Simulation summary

| formula | symmetry | system | experiment | functional | remark | result |
|---|---|---|---|---|---|---|
| Ga2La2Ni3 | P21/m, #11 | neutral nickel vacancy (V_Ni) (6-fold site), 28-atom cell, from the pure elements | - | DFT (r2SCAN) | - | defect formation enthalpy ΔHf 0.96 eV |
| Ag2Ca2CoO2S2 | I4/mmm, #139 | - | - | DFT (PBEsol) | - | spin polarization P close to the Fermi level -73.54 % |
| Ba3Fe2HfO9 | P-3m1, #164 | neutral oxygen vacancy (V_O) (next to 2 Fe), 30-atom cell | - | DFT (r2SCAN) | - | total magnetization of the cell 18 μ_B; largest atomic spin magnetic moment 3.769 μ_B |
| ordered MgNi5As1.5P0.5 | C2, #5 | - | - | DFT (PBEsol) | - | enthalpy of formation -0.35 eV atom⁻¹ |
| Co3VZr2 | P63/mmc, #194 | - | - | SevenNet-l3i5 (machine-learned potential) | - | enthalpy of formation -0.35 eV atom⁻¹ |
| Ag2W5 | C2/m, #12 | - | - | SG4 | doubtful: it includes the strain energy of another functional's geometry | enthalpy of formation 0.33 eV atom⁻¹ |
| Fr2Ni3S4 | Fmmm, #69 | neutral nickel vacancy (V_Ni) (site 1 of 2), 36-atom cell, from the pure elements | - | DFT (PBEsol) | - | defect formation enthalpy ΔHf 2.21 eV |
| 1T-SnSe2 | P-3m1 | Mg substituting for Sn, 1 in 9 | undoped SnSe2 (P-3m1): band gap = 1.0 eV | hybrid DFT (HSE06) | - | theoretical widest gap in the density of states around EF 0.787 eV; theoretical HOMO-LUMO gap 0.000 eV |
| CdPb2S3 | Cmcm, #63 | (001) slab, 5.8 Å film | - | hybrid DFT (HSE06) | - | mean nearest-neighbour (NN) spacing 2.621 Å; slab thickness between the outermost nuclei 3.391 Å; minimum nearest-neighbour distance 2.552 Å |
| CoFePd4 | P4/mmm, #123 | (110) slab, 7.6 Å film | - | DFT (PBEsol) | - | magnetization M 1.10 μ_B/atom |
| BaLaTe2 | R-3m, #166 | - | - | DFT (PBEsol) | - | elastic tensor component C13 37.31 GPa; elastic tensor component C33 64.14 GPa; elastic tensor component C44 39.77 GPa; Poisson's ratio (Hill) 0.280; longitudinal wave speed cL in a polycrystal 3.548 km s⁻¹; transverse elastic wave velocity in the polycrystal 1.960 km s⁻¹ |
| I6Li2Te | - | antimony-on-tellurium substitution (Sb_Te) in a sheet, 1 in 7 | - | hybrid DFT (HSE06) | doubtful: it includes the strain energy of another functional's geometry | substitution energy E_sub -0.39 eV |